{"compound": "CdAuSb", "space_group": "P4/nmm", "system": "pressure: 1 GPa", "method": "DFT-LDA", "density of states at the Fermi level [states/eV per atom]": 0.274}
{"compound": "TaPt3S6Se2", "space_group": "P2/m", "system": "-1% biaxial strain parallel to (100)", "method": "GFN1-xTB (tight binding)", "remark": "doubtful: the average over energy may be far from the value at the Fermi level itself, and can even change the other way", "density of states within about 0.4 eV of the Fermi level [states/eV per atom]": 0.354}
{"compound": "rock-salt SnAs", "system": "pressure: 4 GPa", "method": "DFT (PBEsol)", "density of states within about 0.2 eV of the Fermi level [states/eV per atom]": 0.295, "mean Fermi velocity [10⁵ m/s]": 15.64, "Drude plasma energy (mean over directions) [eV]": 9.197, "resistivity times mean free path, ρλ (mean over directions) [10⁻¹⁶ Ω m²]": 8.965}
{"compound": "InSe", "system": "two-dimensional crystal", "method": "PBE+D3(BJ)", "ionization energy [eV]": 5.99}
{"compound": "ordered Cd0.5Hg0.25Zn0.25S", "space_group": "P3m1", "method": "HSE06@PBE", "computed band gap [eV]": 1.63}
{"compound": "HfSiO4", "space_group": "Fmmm", "system": "+2.4% biaxial strain parallel to (100)", "method": "MACE-MPA-0 (machine-learned potential)", "energy relative to the unstrained cell [meV/atom]": 10.48, "mean in-plane stress, positive in tension [GPa]": 2.994}
{"compound": "ordered Al2Hf0.5Ti0.5O5", "space_group": "Amm2", "system": "+1.2% biaxial strain parallel to (001)", "method": "MACE-MPA-0+D3(BJ) (machine-learned potential)", "volume [Å³/atom]": 10.8}
{"compound": "InGa2P3", "space_group": "Cm", "system": "+1.5% [100] uniaxial strain", "method": "DFT (PBEsol)", "lattice constant a [Å]": 14.83, "lattice constant b [Å]": 3.922, "lattice constant c [Å]": 9.400, "density [g/cm³]": 4.384, "mean distance to the nearest neighbour [Å]": 2.387, "shortest distance from Ga to its first shell of neighbours [Å]": 2.346}
{"compound": "ordered Al0.5Ga0.5P0.75As0.25", "space_group": "Pm", "system": "pressure: 1 GPa", "method": "PET-MAD-S 1.6 (machine-learned potential)", "volume [Å³/atom]": 20.8}
{"compound": "CoNi3Si8", "space_group": "C2/m", "system": "+1% [010] uniaxial strain", "method": "DFT-LDA", "longest distance from Si to its first shell of neighbours [Å]": 2.666, "mean transverse strain [%]": -0.285}
{"compound": "LaYAl2O6", "space_group": "I-42m", "system": "uniaxial ε_[110] = +2.4%, ε⊥ = 0", "method": "DFT (PBEsol)", "mean distance to the nearest neighbour [Å]": 2.005, "shortest distance from Y to its first shell of neighbours [Å]": 2.334, "longest distance from Y to its first shell of neighbours [Å]": 2.663}
{"compound": "LiAg2", "space_group": "P-62m", "system": "-1.2% [1-100] uniaxial strain", "method": "DFT (PBE)", "lattice constant a [Å]": 7.705, "lattice constant c [Å]": 2.881, "density [g/cm³]": 7.427, "mean distance to the nearest neighbour [Å]": 2.705, "shortest distance from Ag to its first shell of neighbours [Å]": 2.669, "longest distance from Ag to its first shell of neighbours [Å]": 2.981}